Calculations on the lithium calcium indium oxide LiCa2InO4 [P4/mmm, #123] with PW91 yield an atomic volume of 14 Å3/atom.
Calculations on vanadium diselenide [P-3m1, #164] with MS2 (remark: not the ground state) yield a DOS near EF (about ±0.2 eV) of 0.425 states/eV per atom, a mean Fermi velocity ⟨vF⟩ of 2.993 10⁵ m/s, a spin polarization near the Fermi level of 36.30 % and a maximum site-projected spin moment of 1.080 μ_B.